Q: What does RPBE//r2SCAN+rVV10 give for the removal of one surface atom as Cu(g) on S-covered Cu(111) at a coverage of 1.5 S atoms/nm², starting from the clean surface (surface area of 0.66 nm² per cell) (remark: not checked against measurements; an upper bound)?
A: The ΔE_removal at the most favorable site found, with any ligands drawn from the surface is 3.55 eV.

Task: estimate the rev-vdW-DF2//r2SCAN+rVV10 result for the removal of one surface atom as SiCl(g) on Si(111):Cl (one Cl atop each top-layer Si atom) at an added Cl coverage of 1.7 per nm² (surface area of 1.15 nm² per cell) (remark: not checked against measurements; a rebuilt layer, which a real surface needn't reach; an upper bound).
Answer: ΔE_removal at the most favorable site found, with any ligands drawn from the surface 4.84 eV